DFT results

We ran GGA-PBEsol on α-BiB3O6 (C2) (-2.4% uniaxial strain along [001]) and found that its E_strain is 3.122 meV per atom and its uniaxial stress σ (positive in tension) is -2.974 GPa.

We ran r²SCAN+rVV10 on GeBiGa3Te7 (P3m1) (+1.5% biaxial strain in the (0001) plane, other dimensions held) and found that its E_strain is 4.080 meV per atom and its ⟨σ∥⟩ (tension positive) is 1.445 GPa.